## amorphous phase of In-Ga-Zn-O with 3:2:1 cation stoichiometry, O atom (neighbours Ga at 1.82 Å (which has 4 O), Zn at 1.95 Å (4 O), Ga at 1.98 Å (5 O)), pristine structure from quench run 6, 1 eV line broadening, absolute energy scale set by the measured peak of ZnO
LAK with a full core hole on r2SCAN geometries results
remark: such values missed their lab check; a learned potential made the glass
oxygen K-edge XAS onset (0.25 Mb cross-section threshold): 532.27 eV
absorption-weighted mean photon energy ⟨E⟩ at the O K edge from 528 to 548 eV: 538.50 eV
energy of the 1st of 3 peaks in the oxygen K-edge X-ray absorption spectrum: 535.4 eV
position of the 2nd of 3 oxygen K-edge absorption peaks: 540.4 eV
energy position of peak 3 of 3 in the O K-edge absorption spectrum: 546.2 eV

## amorphous In-Zn-O with In:Zn = 1:2, O atom (neighbours In at 2.09 Å (which has 5 O), In at 2.13 Å (6 O), In at 2.27 Å (6 O), Zn at 2.30 Å (5 O)), pristine structure from quench run 2, 1 eV line broadening, absolute energy scale set by the measured peak of ZnO
r2SCAN with a full core hole results
remark: such values missed their lab check; a learned potential made the glass
oxygen K-edge XAS onset (0.25 Mb cross-section threshold): 531.54 eV
absorption-weighted mean photon energy ⟨E⟩ at the O K edge from 528 to 548 eV: 538.11 eV
energy of the 1st of 3 peaks in the oxygen K-edge X-ray absorption spectrum: 533.1 eV
position of the 2nd of 3 oxygen K-edge absorption peaks: 537.5 eV
energy position of peak 3 of 3 in the O K-edge absorption spectrum: 539.9 eV